dissociation of adsorbed CH3CCH2 into adsorbed CH3CCH and an adsorbed H atom on Al-terminated γ-TiAl(110) / harmonic transition-state theory on r2SCAN+rVV10//rev-vdW-DF2 (remark: the same calculation in rev-vdW-DF2 missed its lab check on barriers; the slab's lower magnetic state isn't used) / lg(k_fwd/s⁻¹) at 200 °C: 11.1 / lg(k_fwd/s⁻¹) at 300 °C: 11.5 / lg(k_fwd/s⁻¹) at 400 °C: 11.8 / log10 of the reverse rate constant in s⁻¹ at 300 °C, per site at unit coverages: 3.3
In-Ga-Zn oxide (amorphous, 10:1:1 metal atomic ratio), In atom (bonded to 5 O; 2.64 Å from the defect) at an O vacancy (charge +2; the missing O was bonded to 4 In; nearest metals In at 2.2 Å, In at 2.5 Å, In at 2.6 Å, In at 2.6 Å and In at 3.7 Å) / r2SCAN (remark: not checked against measurements; a learned potential made the glass; without the cell's charged background, about 0.2 eV higher per unit of positive charge; with the core hole its sign may differ) / In 1s BE shift (initial state only) vs. mean In BE of the defect-free film: 0.33 eV / defect-induced initial-state shift in the In 1s binding energy of the same atom: 0.09 eV
a-Al2O3 (7.2 OH/nm²), reaction C6H5S* + H2 → PhSH + H* at a full inhibitor layer of benzenethiol (bound by PhSH + OH* → C6H5S* + H2O; 2.7 per nm²), surface cell area 1.11 nm², p = 10 Pa / transition-state theory on HSE06-D3(BJ)//r2SCAN+rVV10 (remark: r2SCAN+rVV10 missed its lab check on layers' densities and losses; a higher saddle may lie on the way; includes a surface proton's move; one patch of a glass that a learned potential made; other bonds change too; the loss may only thin the layer; the reference surface relaxed to a lower form; the slab has a lower form) / log10 of the net rate per site in s⁻¹ at 150 °C, ignoring competing reactions: -15.1 / log10 of the net rate per site in s⁻¹ at 250 °C, ignoring competing reactions: -10.8 / log10 of the net rate per site in s⁻¹ at 350 °C, ignoring competing reactions: -8.1 / log10 of the net rate per site in s⁻¹ at 450 °C, ignoring competing reactions: -6.5
single gas-phase pair of neutral Zr and Xe atoms, lowest electronic state found, relative to the separated-atom limit / scalar-relativistic Hartree-Fock (remark: not checked against measurements) / interaction energy at a separation of 0.35 Å: 8402.0 eV / interaction energy at a separation of 0.4 Å: 5770.0 eV / interaction energy at a separation of 0.45 Å: 4147.5 eV / interaction energy at a separation of 0.5 Å: 3090.1 eV / interaction energy at a separation of 0.6 Å: 1796.1 eV / interaction energy at a separation of 0.7 Å: 1057.0 eV
rock-salt NZr, N-vacancy-assisted migration of N-site C, path: the lowest for long-range travel / r2SCAN (remark: a rival form or path lies close; not checked against measurements) / lowest eigenvalue of the saddle-point elastic dipole tensor relative to the orientation-averaged ground state (positive for lattice expansion): -10.7 eV / middle principal value of the elastic dipole difference between the transition state and the orientational average of the ground state, positive for expansion: 7.8 eV / largest eigenvalue of ΔP_ij = P_ij(saddle) − ⟨P_ij(ground state)⟩ averaged over orientations (positive for lattice expansion): 26.2 eV
amorphous In-Zn oxide (In:Zn = 1:3), O atom (bonded to 1 In and 3 Zn; 3.07 Å from the defect) at interstitial H (charge -1; as H on metal; nearest metals Zn at 1.6 Å, Zn at 1.8 Å, Zn at 1.8 Å, Zn at 2.5 Å and Zn at 3.3 Å) / LAK on r2SCAN geometries (remark: such values missed their lab check; a learned potential made the glass; usually not the lowest form at this charge) / ¹⁷O quadrupolar coupling constant C_Q: 2.48 MHz
hexagonal BN, O-on-N substitution, at the measured lattice, charge 0, spin 1/2, about Cs symmetry, nucleus: N with 3 B at 1.44 to 1.45 Å, 3.9 Å from the atom with the most spin, mean of 2 alike / r2SCAN on HSE06 geometries / C_Q(¹⁴N): 0.04 MHz / spin density integrated over the atom's Voronoi cell: 0.005 electrons
amorphous SiO2 surface with 4.1 F atoms per nm², inhibitor layer of (dimethylamino)trimethylsilane (bound by SiMe3(NMe2) → SiC3H9* + C2H6N*, opening a bond of the surface), simulation cell cross-section 1.45 nm² / r2SCAN+rVV10 (remark: this method missed its lab check on layers' densities and losses; one more molecule would fit; one patch of a glass that a learned potential made; sensitive to the site; the slab has a lower form; this layer may not form) / saturation coverage, until sites run out or further molecules gain over 1.5 eV less than the first: 0.7 molecules per nm²
gaseous CF3CH2CF3, name: 1,1,1,3,3,3-hexafluoropropane / PBE0-D3(BJ)//ωB97X-D3(BJ) / ionisation energy (vertical): 13.44 eV / adiabatic ionization energy: 12.45 eV
gaseous MoO2(OMe)2⁻, doublet, anion of: dimethoxodioxomolybdenum / ωB97X-D3(BJ) / stockholder (Hirshfeld) charge on Mo: 0.76 e / stockholder (Hirshfeld) charge on each O atom attached solely to the central Mo: -0.52 e / minimum Hirshfeld charge of any OMe ligand: -0.39 e / highest net Hirshfeld charge of any OCH3 ligand: -0.34 e / Hirshfeld spin population ρ_spin(Mo): 0.80 / Hirshfeld spin population of each monatomic O ligand on the central Mo: 0.03
Ru(0001) slab with an ordered (2×2) overlayer of O adatoms in threefold hcp positions (¼ monolayer), C atom (bonded to 3 H and C) of intact adsorbed BuSH, adsorbed at an areal density of 0.99/nm² / RPBE ΔSCF on r2SCAN+rVV10 geometries (remark: not checked against measurements) / core-level C 1s binding-energy shift (relative to C bonded to 3 H and C in gaseous BuSH, after adding the adsorbate-free surface's work function): -1.26 eV
adsorbed N2 on the Si-terminated (011) surface of MnP-type RhSi (axis convention b < a < c) / detailed balance with unit sticking on r2SCAN+rVV10//rev-vdW-DF2 (remark: the same calculation in rev-vdW-DF2 missed its lab check on binding energies) / log10 of the rate constant for desorption in s⁻¹ at 200 °C: 12.0 / log10 of the rate constant for desorption in s⁻¹ at 300 °C: 12.1 / log10 of the rate constant for desorption in s⁻¹ at 400 °C: 12.1